Task: estimate the r²SCAN result for BaMgMnBi2 in P-3m1.
Answer: μ_0M (r2SCAN) 0.00 T